First-principles data

Calculations on As2 Cs1 In1 Mg1(010) (C2/m) (8.8 Å film) with DFT (r2SCAN) yield an E<sub>surf</sub> of 0.48 J m-2.
With PET-OMat-S (machine-learned potential), we obtain for a nickel-for-cobalt substitution (NiCo) in Co1 La1 Pd1 Sb2 (Cmme) (1 in 6) a substitution energy E<sub>sub</sub> of -0.33 eV.